Computed values

| Compound | Space group | System | experiment | Method | Result |
|---|---|---|---|---|---|
| Li3Ag2F12 | Cmm2 | - | - | DFT (r2SCAN) | D_calc 3.88 g/cm3; E_coh 2.95 eV atom⁻¹; electronic DOS g(E_F) 0.304 per eV per atom |
| Cs3Au3As2 | R-3m | - | - | DFT (r2SCAN) | D_calc 7.00 g/cm3; energy above the convex hull of competing phases -57 meV/atom; E_coh 2.86 eV atom⁻¹ |
| Cs2TiF6 (cesium hexafluorotitanate) | P-3m1 | - | density 4.1 g/cm³ | r2SCAN+rVV10 | D_calc 4.44 g/cm3; energy above the convex hull of competing phases -54 meV/atom; E_coh 4.91 eV atom⁻¹ |
| CsTaO3 (cesium tantalate) | C2/m | - | - | DFT (PBE) | D_calc 6.56 g/cm3; E_coh 6.24 eV atom⁻¹ |
| ErIrGe3 | I4mm | - | - | DFT (PBE) | D_calc 9.94 g/cm3; electronic DOS g(E_F) 0.25 per eV per atom |
| Li5Ir2Ga2 | P-3m1 | - | - | DFT (r2SCAN) | D_calc 7.48 g/cm3; E_coh 3.47 eV atom⁻¹; electronic DOS g(E_F) 0.30 per eV per atom |
| Ba2WO5 | P4mm | - | - | DFT (r2SCAN) | D_calc 6.27 g/cm3; energy above the convex hull of competing phases 95 meV/atom; E_coh 6.14 eV atom⁻¹ |
| LuW5B4 | Pmmm | - | - | DFT (r2SCAN) | D_calc 15.69 g/cm3; energy above the convex hull of competing phases 11 meV/atom; E_coh 7.28 eV atom⁻¹; electronic DOS g(E_F) 0.24 per eV per atom |
| Li7O2F3 | P3m1 | - | - | DFT (r2SCAN) | D_calc 2.14 g/cm3; energy above the convex hull of competing phases 44 meV/atom; E_coh 4.15 eV atom⁻¹ |
| SrN (strontium mononitride) | P-62m | NSP calculation | - | r2SCAN+rVV10 | D_calc 4.90 g/cm3; E_coh 3.91 eV atom⁻¹ |
| KAlSi | P6_3/mmc | - | - | LAK | D_calc 1.85 g/cm3 |
| K2TeI6 (potassium hexaiodotellurate) | Fm-3m | - | - | DFT (r2SCAN) | D_calc 4.00 g/cm3; energy above the convex hull of competing phases 37 meV/atom; E_coh 2.11 eV atom⁻¹ |
| RbBiCu2F8 | I422 | - | - | DFT (r2SCAN) | D_calc 5.31 g/cm3; energy above the convex hull of competing phases 30 meV/atom; E_coh 3.78 eV atom⁻¹ |
| CdMnO2 | C2/m | - | - | r2SCAN+U | D_calc 6.86 g/cm3; energy above the convex hull of competing phases 27 meV/atom |
| Zr3N3SF | Cmcm | - | - | DFT (r2SCAN) | D_calc 5.01 g/cm3; energy above the convex hull of competing phases 119 meV/atom; E_coh 6.59 eV atom⁻¹ |
| L21 Ni2ZrGa | - | - | - | DFT (r2SCAN) | D_calc 8.30 g/cm3; E_coh 5.00 eV atom⁻¹; electronic DOS g(E_F) 0.80 per eV per atom |